{"compound": "α-aluminium oxide", "system": "tungsten at the aluminum position (W_Al), net spin moment: 3 μB for charge 0, 2 μB for charge -1", "method": "HISS + one-dimensional multiphonon theory with HSE06 coupling", "remark": "a lower electronic state was found; a lower state was found; other routes probably dominate; such values missed their lab check badly, and real capture can be far faster", "electron capture cross section by direct multiphonon emission at 300 K for the defect in charge state 0 [cm²]": 1.8e-17}
{"compound": "amorphous InGaO_x (In/Ga = 2/1)", "system": "O atom (bonded to 2 In and 1 Ga; 3.90 Å from the defect) at an O vacancy holding one H (charge +1; as H on metal; the missing O was bonded to 2 In and 1 Ga; nearest metals In at 1.9 Å, Ga at 2.0 Å, In at 2.5 Å, In at 3.4 Å and In at 3.4 Å)", "method": "HSE06 on r2SCAN geometries", "remark": "such values missed their lab check; a learned potential made the glass", "NQCC C_Q for ¹⁷O [MHz]": 4.98}
{"compound": "cubic Y2O3", "space_group": "Ia-3", "system": "Ca on Y's site next to Zr on Y's site, in its lowest form at each charge", "method": "HSE06", "remark": "not checked against measurements", "defect relaxation volume in charge state -1 at EF = E_VBM [Å3]": -2.4, "relaxation volume of the defect with charge -1, electron chemical potential at the CBM [Å3]": -7.1}
{"compound": "β-trisilicon tetranitride", "space_group": "P6_3/m", "system": "boron-vacancy pair (B_Si–Va_N), N sublattice position coordinated by 3 Si atoms, mean separation 1.73 Å, total spin magnetization 1 μB (charge state -1), 0 μB (charge state -2)", "method": "HSE06", "remark": "one charge is never the lowest (negative U); the pair isn't bound at some charges; one vibration describes it poorly; such barriers missed their lab check, and real ones can be far lower", "classical barrier to electron trapping by the defect in charge state -1, from configuration-coordinate curves [eV]": 0.35, "non-radiative electron-capture barrier by Marcus theory, starting from charge state -1 [eV]": 0.05, "Marcus-theory energy barrier to hole capture, initial charge -2 [eV]": 0.93}